{"formula": "Li2Co3NbO8", "sg": "R-3m", "case": "-2% uniaxial strain parallel to [1-100]", "xc": "DFT (PBE)", "average volume per atom [A^3/atom]": 9.8}
{"formula": "In3Ge", "sg": "Fm-3m", "xc": "RPBE", "average volume per atom [A^3/atom]": 26.5}
{"formula": "NaGaOSe", "sg": "Pmm2", "case": "at 2 gigapascals", "xc": "PBE+D3(BJ)", "average volume per atom [A^3/atom]": 19.1}
{"formula": "MnHg2Pb2", "sg": "Fmmm", "xc": "MACE-MPA-0 (machine-learned potential)", "average volume per atom [A^3/atom]": 27.8}